Simulation summary

Compound; Symmetry; System; Functional; Fe–Te nearest-neighbour bond length for charge +3 [Å]; Fe–Te nearest-neighbour bond length for charge +2 [Å]; Fe–Te nearest-neighbour bond length for charge +1 [Å]
rhombohedral Bi2Te3; R-3m; Fe interstitial (Fe_i); r2SCAN+rVV10; 2.56; 2.81; 2.80